First-principles data

## tantalum at the symmetric [11̄0] tilt boundary Σ3 (112) of fcc copper, segregant areal density 1.6 nm^-2
PBEsol results
remark: the same calculation in r2SCAN missed its lab check
minimum segregation energy over all sites, relative to the most stable bulk Cu site (negative if bound): -0.31 eV